{"formula": "chalcopyrite ZnSiAs2", "sg": "I-42d", "xc": "DD-RSH-CAM with spin-orbit coupling", "calculated bandgap difference (lowest direct − fundamental, DD-RSH-CAM) [eV]": 0.00}
{"formula": "Cu1 Mg1 O8 S2", "sg": "No. 14", "xc": "r2SCAN+U", "remark": "without scattering by spins", "a-axis lattice thermal conductivity κ_lat at room temperature (r2SCAN+U, phonon BTE) [W/m-K]": 3.77, "b-axis κL at room temperature from the phonon BTE with r2SCAN+U [W/m-K]": 4.56, "κph ∥ c (300 K, BTE, r2SCAN with Hubbard U) [W/m-K]": 4.39, "lattice thermal conductivity along the most conductive direction at room temperature (BTE, r2SCAN+U) [W/m-K]": 4.56, "directionally averaged isotopically pure lattice thermal conductivity κ_lat at room temperature from the Boltzmann transport equation with r²SCAN+U [W/m-K]": 3.99}